Computed values

compound & space group & case & functional & distance between the V-Al neighbours that the load stretches most (at 0% tensile strain) [Å] & distance between the V-Al neighbours that the load stretches most (at 1% tensile strain) [Å] & distance between the V-Al neighbours that the load stretches most (at 2.5% tensile strain) [Å] & distance between the V-Al neighbours that the load stretches most (at 5% tensile strain) [Å] & distance between the V-Al neighbours that the load stretches most (at 7.5% tensile strain) [Å] & distance between the V-Al neighbours that the load stretches most (at 10% tensile strain) [Å] \\
\hline
vanadium trialuminide (VAl3) & I4/mmm, no. 139 & D022 structure, in tension along [110], other stresses relaxed & DFT (r2SCAN) & 2.646 & 2.672 & 2.712 & 2.778 & 2.844 & 2.911 \\